First-principles data

Q: What does vdW-DF2 give for CdInGaGeN4 in No. 82?
A: The alloy formation enthalpy from the I-42m parent compounds CdIn2GeN4 and CdGa2GeN4 is -3.500 meV atom⁻¹.